When randomly distributed I_Ru substitutional defects in ruthenium metal [P6₃/mmc, #194] (3.1 per 100 lattice sites, atoms at rest, averaged over directions) is calculated with LDA + Kubo-Greenwood on PBEsol geometries, the ρ_0 is 30.7 micro-ohm cm and the residual resistivity per unit defect concentration is 9.8 μΩ cm per % of sites.
When antisite mixing between the sublattices of molybdenum disilicide [I4/mmm, #139] (long-range order parameter 0.90, where 1 is ordered and 0 random, begun with parallel moments, atoms at rest, averaged over directions, two spin channels in parallel) is calculated with LDA + Kubo-Greenwood on PBEsol geometries (remark: not checked against measurements; spin mixing could raise it; the true value may be far higher, owing to localization; the host has few or slow carriers, so it may be off severalfold; relaxed without spin), the ρ_0 is 419 micro-ohm cm.